When CsAuS2 (cesium gold sulfide) in P4/mbm, #127 is calculated with r2SCAN+rVV10, the ρ is 5.75 g/cm³, the decomposition energy ΔE_d (compound minus competing phases) is -11 meV per atom and the cohesive energy per atom is 3.40 eV/atom.
When Cs2Hg3Se4 (cesium mercury selenide) in C222, #21 is calculated with r2SCAN+rVV10, the ρ is 6.86 g/cm³, the decomposition energy ΔE_d (compound minus competing phases) is 71 meV per atom and the cohesive energy per atom is 2.30 eV/atom. As measured, Cs2Hg3Se4 (orthorhombic, Ibam) has a density of 6.83 g/cm³ (X-ray density).
We ran r2SCAN+rVV10 on Sc2CCl in P63/mmc and found that its ρ is 3.66 g/cm³, its cohesive energy per atom is 5.81 eV/atom and its density of states at the Fermi level is 0.469 per eV per atom.
When BaY2Si3O10 in P4/mmm, #123 is calculated with r²SCAN, the ρ is 5.39 g/cm³, the decomposition energy ΔE_d (compound minus competing phases) is 247 meV per atom and the cohesive energy per atom is 6.49 eV/atom.
When LiBiSb2 in Cmmm is calculated with r2SCAN+rVV10, the ρ is 7.23 g/cm³, the cohesive energy per atom is 2.62 eV/atom and the density of states at the Fermi level is 0.406 per eV per atom.
We ran r²SCAN on ordered Hg0.25Zn0.75Se in P-43m, #215 and found that its ρ is 6.09 g/cm³, its decomposition energy ΔE_d (compound minus competing phases) is 17 meV per atom and its cohesive energy per atom is 2.56 eV/atom.
We ran r²SCAN on K3Ta3V2O14 (potassium tantalum vanadium oxide) in P31m, #157 and found that its ρ is 5.36 g/cm³, its decomposition energy ΔE_d (compound minus competing phases) is 9 meV per atom and its cohesive energy per atom is 6.25 eV/atom.
When CuTiTe2 (copper titanium telluride) in P3m1, #156 is calculated with r²SCAN, the ρ is 6.21 g/cm³, the decomposition energy ΔE_d (compound minus competing phases) is 155 meV per atom, the cohesive energy per atom is 3.74 eV/atom and the density of states at the Fermi level is 0.17 per eV per atom.
We ran r²SCAN on LiSrPd in P4/nmm and found that its ρ is 4.70 g/cm³, its decomposition energy ΔE_d (compound minus competing phases) is -3 meV per atom, its cohesive energy per atom is 2.92 eV/atom and its density of states at the Fermi level is 0.39 per eV per atom.
We ran r2SCAN+rVV10 on Pb2GeS3 in P21/m, #11 and found that its ρ is 5.85 g/cm³ and its cohesive energy per atom is 3.76 eV/atom.
We ran r²SCAN on LuAlCO in P63mc, #186 and found that its ρ is 7.52 g/cm³, its decomposition energy ΔE_d (compound minus competing phases) is -1 meV per atom and its cohesive energy per atom is 6.48 eV/atom.
When HP-Bi2O3 in P31c is calculated with r2SCAN+rVV10, the ρ is 9.99 g/cm³, the decomposition energy ΔE_d (compound minus competing phases) is 27 meV per atom and the cohesive energy per atom is 4.05 eV/atom. When Bi2O3 (P21/c) is measured, the cohesive energy is 1735.6 kJ/mol, or 3.5977 eV per atom (298.15 K, enthalpy of atomisation at 298 K). When Bi2O3 (bismite, P21/c) is measured, the density is 9.37 g/cm³.